According to ωB97M-V/SMD//B3LYP-D4 with no outer waters, [TaO(C$_6$H$_4$NO$_2$)(OH)$_3$]- (solvent: water) (distorted octahedral, singlet, ligand bound by 1 carboxyl O and 1 ring N; ligand, in any protonation state: picolinate) has a highest occupied MO energy of -9.986 eV, an ε$_{LUMO}$ (orbital may be diffuse) of 0.185 eV, a continuum solvation free energy ΔG$_{solv}$ of -336.3 kJ mol⁻¹ and an electric dipole moment with respect to the center of mass of 19.27 D. At the hybrid DFT (HSE06) level, a complex of Hf-site Al and Zr-site La in HZO (HfZrO$_4$) (#7) (polar orthorhombic phase, Hf and Zr in alternate (001) planes, charge -1, spin 1/2, about C1 symmetry, nucleus: O with 2 Zr at 2.04 to 2.17 Å and 1 Hf at 2.13 Å, 4.57 Å from the atom with the most spin) (remark: this charge is never the stable one) shows an oxygen-17 hyperfine interaction tensor eigenvalue closest to zero of -0.69 MHz, an intermediate-magnitude principal value of the ¹⁷O hyperfine tensor of -0.85 MHz, a ¹⁷O principal hyperfine coupling constant (largest in magnitude) of -17.1 MHz and a core spin-polarisation contribution to A$_{iso}$(¹⁷O) of 4.48 MHz. At the HSE06 on r²SCAN geometries level, a Ga atom (with a share of the trapped electrons; neighbours O at 1.91, 1.92 and 1.94 Å; nearest metal In at 2.69 Å; 1.72 Å from the defect) at an O vacancy holding one H (charge -1; as H on metal; the missing O was bonded to 3 In and 1 Ga; nearest metals In at 1.6 Å, Ga at 1.7 Å, In at 2.4 Å, In at 2.4 Å and Ga at 3.6 Å) in amorphous In-Ga-O with In:Ga = 1:1 (remark: such values missed their lab check; a learned potential made the glass; metals trap two of the electrons, and in HSE06 such forms are almost never as stable as charge +1) shows a ⁷¹Ga C_Q of -15.7 MHz and an electric field gradient asymmetry parameter of 0.77. At the r²SCAN ΔSCF on r²SCAN+rVV10 geometries level, a C atom (in C10H24N3W; bonded to 3 H and C; one of 6 alike) of reacted W(NtBu)2(NMe2)2 (split into C10H24N3W (on Mo) and C2H6N (on Mo)) on pristine molybdenum (110) substrate (coverage 0.65 per nm²) (remark: not checked against measurements; other products may be lower; the hole is probably overscreened in this small cell; a charge-transfer final state, so the main line may lie higher) shows a core-level C 1s binding-energy shift (relative to C bonded to 3 H and C in gaseous W(NtBu)2(NMe2)2, after adding the adsorbate-free surface's work function) of 0.21 eV and a final-state (screening) part of the C 1s shift (relative to C bonded to 3 H and C in gaseous W(NtBu)2(NMe2)2, after adding the adsorbate-free surface's work function) of -1.58 eV. According to binary-encounter-Bethe (BEB) theory on G0W0 levels//ωB97X-D3(BJ), gaseous FeO (name: iron monoxide) (remark: not checked against measurements) has a Maxwellian electron-impact ionization rate coefficient at T$_e$ = 2 eV of 3e-16 m³/s, a Maxwellian electron-impact ionization rate coefficient at T$_e$ = 3 eV of 2e-15 m³/s, a Maxwellian electron-impact ionization rate coefficient at T$_e$ = 5 eV of 1.1e-14 m³/s and a Maxwellian electron-impact ionization rate coefficient at T$_e$ = 10 eV of 4.7e-14 m³/s. At the DD-PBE0 on HSE06 geometries level, a complex of Sn-site Al and Sn-site Sb in tetragonal rutile tin dioxide (charge +1, spin 1/2, about C1 symmetry, nucleus: Sn with 6 O at 2.06 to 2.11 Å, 3.67 Å from the atom with the most spin) (remark: the isotropic part lacks core polarization) shows an isotropic ¹¹⁹Sn hyperfine coupling constant A$_{iso}$ of 18.2 MHz and an axial component b of the tin-119 hyperfine tensor (A∥ = A$_{iso}$ + 2b) of -0.45 MHz. At the transition-state theory with Eckart tunneling on ωB97M-V//ωB97X-D3(BJ) level, GeHI$_3$ + HI → GeI$_4$ + H$_2$ (gas-phase protonolysis) (remark: this method missed its lab check on rates) shows a log10(k$_∞$/cm³ molecule⁻¹ s⁻¹) at 100 °C of -38.9, a log10(k$_∞$/cm³ molecule⁻¹ s⁻¹) at 200 °C of -33.6, a log10(k$_∞$/cm³ molecule⁻¹ s⁻¹) at 300 °C of -30.0 and a log10(k$_∞$/cm³ molecule⁻¹ s⁻¹) at 400 °C of -27.5. According to r²SCAN+rVV10//rev-vdW-DF2, the reaction Si2H6* → SiH3SiH2* + H* on Co/Si-terminated CoSi(100) precovered with 8.5 Cl per nm² (1.17 nm² cell) (remark: the same calculation in rev-vdW-DF2 missed its lab check on clean surfaces' barriers; the layer rearranges into a higher form than its reference, and a lower one may exist; the slab's lower magnetic state isn't used; it binds differently on the clean surface) has a change in transition-state energy from the clean surface, with both energies relative to the gas of 3.12 eV. According to harmonic transition-state theory on RPBE//rev-vdW-DF2, the surface reaction AlI$_3$(ads) → AlI$_2$(ads) + I(ads) on Al/Co-terminated CoAl(110) initially covered with PF$_3$ at 3.3 per nm² (0.91 nm² cell) (remark: an adsorbed state may be short-lived; the layer rearranges into a higher form than its reference, and a lower one may exist; may be too fast, as any rise to the separated fragments isn't counted) has a lg(k$_{fwd}$/s⁻¹) at 200 °C of 6.1, a lg(k$_{fwd}$/s⁻¹) at 300 °C of 7.2 and a lg(k$_{fwd}$/s⁻¹) at 400 °C of 7.9. According to hybrid DFT (HSE06), substitutional C on an O site with added H near the amorphous HfO$_2$/amorphous InGaZnO$_4$ interface (0.9 Å into the amorphous InGaZnO4 from interface 1) (remark: one site in one model; this method missed its lab check) has an isotropic C-13 hyperfine coupling of the atom with the largest spin density, charge state +2 of 48.3 MHz. According to ωB97M-V/SMD//B3LYP-D4, the aqueous cleavage of the Si-Cl bond of Si(SiH3)3-Cl (a cluster model of silicon after a halogen's etch) by HO2⁻ (keeping its O-O bond) (3 further explicit waters, etchant at 1 mol/L, associative path) (remark: this method missed its lab check) has a ΔG(separated reactants → intermediate adduct) at 25 °C of -61.6 kJ mol⁻¹. At the B2GP-PLYP-D3(BJ)//ωB97X-D3(BJ) level, gaseous Cr(CO)4(PF3) (name: tetracarbonyl(trifluorophosphine)chromium) (remark: not checked against measurements; spin-contaminated) shows an EA_v of 1.36 eV, an EA_adiab of 2.36 eV and a vertical detachment energy (VDE) of the anion of 2.73 eV. According to r²SCAN+rVV10 on rev-vdW-DF2 geometries, an ordered monolayer of the phosphonic acid C18H39O3P (R-PO(OH)2 → RPO3* + H2, R = octadecyl) on bare Ag(111) (4.63 molecules per nm², 1 per cell) (remark: not checked against measurements) has an energy of reaction per attached molecule starting from the unfunctionalised substrate and the gas (negative if downhill) of -1.42 eV and a work function Φ of the uncoated substrate of 4.53 eV. According to rev-vdW-DF2//r²SCAN+rVV10, the reaction O-In(NMe2)2* + H2O → O-In(NMe2)(OH)* + HNMe2 (co-reactant's ligand exchange; following O-H* + In(NMe2)3 → O-In(NMe2)2* + HNMe2; the grafted In is bonded to one O and one OH of the surface) on α-cristobalite SiO$_2$(101) with a single-silanol density of 4.9 nm⁻² (1.63 nm² cell) (remark: not checked against measurements; the starting surface has a lower form) has an initial-state adsorption energy ΔE$_{ads}$ (negative if energetically favourable) of -0.75 eV, an energy of the separated products relative to the separated reactants of -0.13 eV, a pre-desorption reaction energy E$_{rxn}$ (vs. separated reactants) of -0.90 eV and a volatile by-product desorption energy of 0.77 eV. According to HSE06 on r²SCAN geometries, an In atom (bonded to 6 O; 2.44 Å from the defect) at interstitial H (charge +1; as a hydroxyl; nearest metals Zn at 2.3 Å, In at 2.4 Å, In at 2.4 Å, In at 2.6 Å and In at 3.7 Å) in amorphous In-Zn-O with In:Zn = 5:1 (remark: such values missed their lab check, which had only other elements; a learned potential made the glass) has a ¹¹⁵In quadrupolar coupling constant C_Q of 230 MHz. At the LAK on r²SCAN geometries level, an O atom (bonded to 4 In; 2.93 Å from the defect) at an O vacancy with one H 2.6 Å away (charge -1; as H on metal; the missing O was bonded to 4 In; the metals nearest to the vacant site are In at 1.8 Å, In at 2.1 Å, In at 2.3 Å, In at 3.0 Å and In at 3.9 Å) in In$_2$O$_3$ in the amorphous state (remark: such values missed their lab check; a learned potential made the glass; it may ionize in a larger cell; metals trap two of the electrons, and in HSE06 such forms are almost never as stable as charge +1) shows a ¹⁷O quadrupolar coupling constant C_Q of 2.93 MHz. According to ωB97M-V/SMD//B3LYP-D4, the aqueous cleavage of the Si-C bond of Si(OH)$_3$-CH$_2$F (a cluster model of a low-k film, as made or after a plasma) by HF (3 further explicit waters, etchant at 1 mol/L, associative path) (remark: this method missed its lab check) has a Gibbs free energy of the reactant complex relative to the separated reactants at 25 °C of 17.2 kJ mol⁻¹, a ΔG$_{TS1}$ referenced to the separate reactants (Si–F bond making and H transfer, T = 25 °C) of 54.3 kJ mol⁻¹, a ΔG(separated reactants → intermediate adduct) at 25 °C of 30.0 kJ mol⁻¹, a ΔG of TS2 vs. separated reactants (Si–C cleavage + H transfer, 25 °C) of 147.7 kJ mol⁻¹ and a relative Gibbs energy of the post-reaction complex (25 °C, separated reactants as zero) of -111.8 kJ mol⁻¹. According to rev-vdW-DF2, SiH3 adsorbed on Si-terminated PtSi(011) (axes b < a < c) precovered with 3.8 CH2CHCH2 per nm² (1.58 nm² cell) has a q$_{Bader}$(ads) of 0.01 e, a ΔΦ$_{ads}$ of 0.18 eV and an upper end of the adsorbate's harmonic vibrational spectrum of 2144 cm⁻¹. At the LAK on r²SCAN geometries level, a Zn atom (bonded to 4 O; 2.46 Å from the defect) at interstitial H (charge +1; as a hydroxyl; nearest metals Ga at 2.4 Å, Zn at 2.5 Å, Ga at 2.5 Å, Ga at 2.6 Å and Zn at 3.3 Å) in amorphous Ga-Zn oxide (Ga:Zn = 2:1) (remark: such values missed their lab check; a learned potential made the glass) shows a nuclear quadrupole coupling constant C_Q of ⁶⁷Zn of 8.7 MHz. According to ωB97X-D3(BJ), the reactant complex of the gas-phase ligand exchange Ni(acac)2 + SiH3N(CH3)2 → Ni(N(CH3)2)(acac) + SiH3OC(CH3)(CHC(CH3)(O)) (triplet; acac: acetylacetonate) (remark: a ground state's spin is unsure) has an entropy relative to the separated reactants at 298 K and 1 bar of -199.5 J/(mol K). According to HSE06 ΔSCF on r²SCAN+rVV10 geometries, a surface Zn atom (bonded to 4 O; 1.2 Å below the adsorbate-free surface's top heavy atom; one of 3 alike) beside reacted B2H6 (rearranged) on hydroxylated (0001) surface of wurtzite ZnO with 5.6 bridging OH groups per nm² (coverage 0.92 per nm²) (remark: its lab check passed, but had no case like this; the slab has an unscreened polarization field; the slab's own field lowers the top's lines by roughly 0.2 eV against the substrate's; other products may be lower) has a ΔBE(Zn 2p3/2) vs. the substrate peak of 0.53 eV. At the DFT (r2SCAN) level, an H atom (neighbours Zn at 1.66 Å (which has 3 O), Zn at 1.81 Å (3 O); nearest O at 2.27 and 2.46 Å) at an O vacancy with one H 2.5 Å away (charge 0; as H on metal; the missing O was bonded to 2 In and 2 Zn; the metals nearest to the vacant site are In at 2.3 Å, Zn at 2.4 Å, Zn at 2.4 Å, In at 2.8 Å and Zn at 2.9 Å) in InGaZnO$_4$ in the amorphous state (remark: not checked against measurements; a learned potential made the glass; it may ionize in a larger cell; this form is never the stable one in HSE06) shows an isotropic ¹H HFCC of 22.7 MHz, a principal value of A(¹H) with the smallest magnitude of 22.2 MHz, a middle eigenvalue of the ¹H hyperfine matrix (ordered by magnitude) of 22.3 MHz and a principal ¹H hyperfine coupling constant of greatest magnitude of 23.6 MHz. According to r²SCAN+rVV10, a C atom (in C4H10Al; bonded to 3 H and C; one of 2 alike) of the adsorbed product of the step O-H* + AlEt3 → O-AlEt2* + C2H6 on hydroxylated (0001) surface of hexagonal La$_2$O$_3$ with 10.0 OH groups per nm² (coverage 0.83 per nm²) (remark: one of several forms of this termination; the surface is metastable, as it has a lower form; the product may have lower forms) has a shortest C–H bond length of 1.09 Å, a distance from C to its farthest bonded H neighbor of 1.10 Å, a carbon–carbon bond length of 1.54 Å and a z − z(top heavy atom of the adsorbate-free surface) of 2.7 Å. According to optB88-vdW//rev-vdW-DF2, CH$_3$CH(CH)NCHCNC(CH$_3$)CH$_3$* → CH$_3$C(CH$_3$)NCCHN* + CH$_3$CHCH* on Co/Si-terminated CoSi$_2$(110) (remark: the same calculation in rev-vdW-DF2 missed its lab check) has a barrier height from the adsorbed reactant to the transition state of 0.73 eV. According to DFT (r2SCAN), Ti dissolved in ruthenium monosilicide (RuSi) (#221) (rich limits set by the pure elements or spontaneous vacancies, ignoring other compounds) (remark: this method missed its lab check) has an activation energy for Si-vacancy-mediated diffusion at equilibrium under Ru-rich conditions, referenced to the most stable site of 4.04 eV and an activation energy for Si-vacancy-mediated diffusion at equilibrium under Si-rich conditions, referenced to the most stable site of 4.31 eV. According to r²SCAN on HSE06 geometries, Ca on Hf's site next to Nb on Hf's site in monoclinic HfO2 (P21/c) (charge 0, spin 1/2, about C1 symmetry, nucleus: O with 3 Hf at 2.04 to 2.19 Å, 2.79 Å from the atom with the most spin) (remark: this charge is never the stable one; in a test radical the isotropic part was over 25% off the all-electron value) has a ¹⁷O isotropic hyperfine coupling constant of -10.4 MHz and an A$_{dip}$(¹⁷O) (A∥ = A$_{iso}$ + 2A_dip) of -9.17 MHz. At the transition-state theory with Eckart tunneling on CCSD(T)//ωB97X-D3(BJ) level, the gas-phase ligand exchange Rh(CH2CHCH2)(CO)2 + GeH4 → RhH(CO)2 + GeH3CH2CHCH2 (remark: not checked against measurements; its basis overbinds saddles with such heavy atoms, so the barrier is probably too low) shows a log10(k$_∞$/cm³ molecule⁻¹ s⁻¹) at 100 °C of -24.9, a log10(k$_∞$/cm³ molecule⁻¹ s⁻¹) at 200 °C of -21.2, a log10(k$_∞$/cm³ molecule⁻¹ s⁻¹) at 300 °C of -19.6 and a log10(k$_∞$/cm³ molecule⁻¹ s⁻¹) at 400 °C of -18.7. At the HSE06-D3(BJ)//r²SCAN+rVV10 level, the etch step (*Ge)GeF3 + H(g) → *Ge• + GeHF3(g) (H• breaking the last Ge-Ge back bond; once the site has reacted with 2 F2) on Ge(110), with one F on each top Ge atom (1.36 nm² cell) (remark: not checked against measurements) shows an initial-state adsorption energy E$_{ads}$ (negative values indicate binding) of -0.02 eV. According to r²SCAN+rVV10, the reaction Si-O + H2 → Si-H + H-O of one molecule with one Si-O bond in amorphous Si$_{30}$B$_8$O$_{72}$ (borosilicate glass, 4 B : 15 Si) (at one 1.62 Å bond picked for a low transition state, with the attacked Si bonded to 4 O, and the leaving O to 1 B and 1 Si at an angle of 136° to the bond) (remark: not checked against measurements; the glass is a bond-switching model) has a ΔE(free molecule + empty glass → pre-reaction complex) of -0.12 eV. At the hybrid DFT (HSE06) level, a complex of Ga-site Cu and As-site Se in gallium arsenide (GaAs) (in its lowest form at each charge) shows a (0/-1) charge transition level above the VBM at -1.5% hydrostatic volume change of 0.242 eV, a (0/-1) charge transition level above the VBM at +1.5% hydrostatic volume change of 0.246 eV, an ε(0/-1) − E$_{VBM}$ at -2% (001) biaxial strain, lowest-energy orientation of 0.234 eV, an ε(0/-1) − E$_{VBM}$ at +2% (001) biaxial strain, lowest-energy orientation of 0.179 eV, a CTL (0/-1) from the valence band edge at -1% strain, [110] uniaxial loading, most favourable orientation of 0.232 eV and a CTL (0/-1) from the valence band edge at +1% strain, [110] uniaxial loading, most favourable orientation of 0.236 eV. At the DFT (r2SCAN) level, a germanium vacancy close to the interface between SiO$_2$ and Si$_{0.75}$Ge$_{0.25}$(110) strained to the Si lattice constant (2.8 Å into the Si0.75Ge0.25 from interface 1, at a site bonded to 4 Si, Fermi level at the VBM of Si0.75Ge0.25, against Ge) (remark: one site in one model; the defect moves or rebonds away from this site; not checked against measurements) shows a formation energy, charge state +2 of 4.45 eV. At the r²SCAN molecular dynamics level, one impact of a neutral 5 eV F atom on Br-terminated Si(100)-(2×1) (one Br per dimer atom) (incident along the normal, on a line that passes 0.93 Å from Br 2.1 Å above the top and 0.70 Å from Si at the top, slab at 0 K, depths below the host's highest atom, negative above it) (remark: one trajectory, not a mean) shows an E$_{kin}$ of the slab at 48.7 fs of 1.79 eV, an E$_{kin}$ of the slab at 58.9 fs of 1.70 eV, an E$_{kin}$ of the slab at 79.7 fs of 1.47 eV, an E$_{kin}$ of the slab at 96.3 fs of 2.47 eV, an E$_{kin}$ of the slab at 110.6 fs of 2.60 eV and an E$_{kin}$ of the slab at 138.8 fs of 2.04 eV.